Simulation summary

Formula & Space group & System & Functional & Remark & Result & experiment \\
\hline
CrV$_{2}$Te$_{4}$ & #8 & - & PBEsol & doubtful: a reported test of magnetic order or of stability may not show what is said of it & magnetization M 0.49 Bohr magnetons per atom & - \\
Ba2La2CuAgO8 & Amm2 & - & PBEsol & - & calculated band-gap energy 0.00 eV & - \\
ordered Ta$_{0.5}$Nb$_{0.5}$S$_{4}$ & #89 & - & TPSS & doubtful: it includes the strain energy of another functional's geometry & ΔE$_{f}$ -0.55 eV/atom & - \\
SrIrRu & #74 & - & PBEsol & - & bulk modulus B$_{0}$ 151 GPa & - \\
Sc2InGaN4 & Imm2 & - & PET-OMat-S (machine-learned potential) & - & relative energy vs. Amm2 ordering -13.44 meV/atom & - \\
K$_{3}$InH$_{2}$F$_{4}$ & #12 & - & HSE06 & - & ΔE$_{f}$ -1.98 eV/atom & - \\
PdAgCuO4 & Imma & +0.5% biaxial strain in the (001) plane & MACE-MPA-0 (machine-learned potential) & - & cell volume per atom 12.5 Å³/atom & - \\
KMnVF$_{6}$ & #149 & -3% (0001) biaxial strain & SCAN & - & maximum atom-resolved spin moment 4.607 μ_B & - \\
Pb$_{4}$CdTe$_{5}$ & #139 & - & revTPSS & - & strong-absorption onset (α = 10 μm⁻¹) 1.267 eV; R at 589 nm 64.11 %; index of refraction n for 589 nm light 5.206; optical extinction coefficient at a wavelength of 589 nm 4.418; index of refraction n for 193 nm light 1.353; optical extinction coefficient at a wavelength of 193 nm 1.898 & - \\
C$_{10}$H$_{10}$Cl$_{6}$IN$_{2}$P & #12 & - & HSE06+D3(BJ) & - & calculated smallest valence-to-conduction band gap at the same k-point 3.456 eV & - \\
TiAuAl & P63/mmc & - & r2SCAN & - & lattice parameter a 4.419 Å; length of lattice vector c 5.754 Å; calculated density 9.278 g cm⁻³; average nearest-neighbour interatomic distance 2.660 Å; smallest first-neighbour distance of aluminum 2.551 Å; longest Al bond length in the first coordination shell 2.929 Å & a = 4.407, c = 5.829 Å (InNi2 type, annealed at 500 C, quenched, X-ray powder diffraction) \\
silicon carbide (SiC) & #156 & strained +0.75% in shear between [11$\bar{2}$0] and [0001] & PBEsol & - & calculated band-gap energy 1.59 eV & unstrained SiC (3C): band gap 2.3 eV (indirect; same value listed for 0 K and room temperature) \\